Computed values

Nb2Sb2O7 (space group C2/c, #15), nonmagnetic calculation by r2SCAN+rVV10 → volume 14.3 Å³ per atom
MgInZrN3 (space group P63mc) by r2SCAN → volume 12.7 Å³ per atom